Calculated properties

DFT (r2SCAN) gives ordered Ga0.75Al0.25N (Cm, #8) a mean atomic volume of 11.2 Å3/atom.
DFT (PBEsol) gives Zr3Zn2O (P4_132, #213) (remark: without LO-TO splitting) a highest optical phonon frequency at Γ of 492 cm-1.